[LDA] Ge2ScBiSb2Te8 (space group R3m) (remark: doubtful: it includes the strain energy of another functional's geometry): GeBiSbTe4–GeScSbTe4 mixing energy (R3m endmembers as reference) = 6.885 meV/atom